Within r²SCAN, tetragonal NdCr4Al8 (I4/mmm, No. 139) is found to have a formation enthalpy of -0.30 eV atom⁻¹. Within r²SCAN, tetragonal MgAg2Au (P4/mmm, No. 123) is found to have a formation enthalpy of -0.26 eV atom⁻¹. Within r²SCAN+rVV10, monoclinic C12H12BrNO5 (P21, No. 4) is found to have a formation enthalpy of -0.23 eV atom⁻¹. Ag2CuZnF6 (P21/c) was studied in r²SCAN, where its formation enthalpy equals -1.79 eV atom⁻¹. cubic Cs2KIrF6 (Fm-3m, No. 225) was studied in r²SCAN, where its formation enthalpy equals -2.55 eV atom⁻¹. LaRu4P4 (P4/mmm) was studied in r²SCAN, where its formation enthalpy equals -0.87 eV atom⁻¹. Within r²SCAN, orthorhombic Co2Rh3Pt3 (Pmmm, No. 47) is found to have a formation enthalpy of -0.08 eV atom⁻¹. Within r²SCAN, hexagonal Zr5Pb3O (P63/mcm, No. 193) is found to have a formation enthalpy of -0.90 eV atom⁻¹. rhombohedral TaHSeS (R3m, No. 160) was studied in r²SCAN+rVV10, where its formation enthalpy equals -0.94 eV atom⁻¹. Within r²SCAN, La2Al2Sn (Cmcm) is found to have a formation enthalpy of -0.69 eV atom⁻¹. rhombohedral LaCo2 (R3m, No. 160) was studied in r²SCAN, where its formation enthalpy equals 0.07 eV atom⁻¹. When AlAsO4 (P3121) is measured, the formation enthalpy is -1431.1 kJ/mol (298.15 K). orthorhombic AlAsO4 (C2221, No. 20) was studied in r²SCAN, where its formation enthalpy equals -2.16 eV atom⁻¹. orthorhombic SrCaRh2In4 (Amm2, No. 38) was studied in r²SCAN, where its formation enthalpy equals -0.61 eV atom⁻¹. Within r²SCAN, monoclinic PbRu(PO4)2 (C2/m, No. 12) is found to have a formation enthalpy of -1.94 eV atom⁻¹. perovskite YbCoO3 was studied in r²SCAN+U, where its formation enthalpy equals -2.37 eV atom⁻¹. Within r²SCAN, rhombohedral Ni3Cu (R-3m, No. 166) is found to have a formation enthalpy of 0.12 eV atom⁻¹. monoclinic Rb3HoEr2O6 (C2/m, No. 12) was studied in r²SCAN, where its formation enthalpy equals -3.01 eV atom⁻¹. trigonal La2Mg12Ga7 (P-3, No. 147) was studied in r²SCAN, where its formation enthalpy equals -0.29 eV atom⁻¹. trigonal Zr6C5 (P3112, No. 151) was studied in r²SCAN, where its formation enthalpy equals -0.97 eV atom⁻¹. KLiAgCl3 (P21/m) was studied in r²SCAN+rVV10, where its formation enthalpy equals -1.67 eV atom⁻¹. hexagonal ZrNbAlC (P-6m2, No. 187) was studied in r²SCAN, where its formation enthalpy equals -0.67 eV atom⁻¹. Within r²SCAN+rVV10, monoclinic WO(Se2O5)(SeO3) (Cc, No. 9) is found to have a formation enthalpy of -1.18 eV atom⁻¹. hexagonal HfPdIn (P-62c, No. 190) was studied in r²SCAN, where its formation enthalpy equals -0.61 eV atom⁻¹. orthorhombic Ca5ScZn6 (Cmmm, No. 65) was studied in r²SCAN, where its formation enthalpy equals -0.24 eV atom⁻¹. rhombohedral Y8Ge3CTe4 (R-3m, No. 166) was studied in r²SCAN+rVV10, where its formation enthalpy equals -1.31 eV atom⁻¹. ScTi2Zn9 (R-3m) was studied in r²SCAN, where its formation enthalpy equals -0.27 eV atom⁻¹. Within r²SCAN, orthorhombic Y3Ni4Ge2Si2 (Immm, No. 71) is found to have a formation enthalpy of -0.80 eV atom⁻¹. orthorhombic NiZrSnS3 (Cmcm, No. 63) was studied in r²SCAN+rVV10, where its formation enthalpy equals -1.05 eV atom⁻¹. In experiments on SrI2·6H2O (P321), the formation enthalpy is -2389 kJ/mol for SrI2(H2O)6 (298 K). trigonal SrI2·6H2O (P321, No. 150) was studied in r²SCAN+rVV10, where its formation enthalpy equals -1.23 eV atom⁻¹. Within r²SCAN, tetragonal La4AgAl3 (P4/mmm, No. 123) is found to have a formation enthalpy of -0.35 eV atom⁻¹. hexagonal Ca3MnAl3Si2 (P-62m, No. 189) was studied in r²SCAN, where its formation enthalpy equals -0.40 eV atom⁻¹. hexagonal Ni7Ge4 (P-6m2, No. 187) was studied in r²SCAN, where its formation enthalpy equals -0.22 eV atom⁻¹.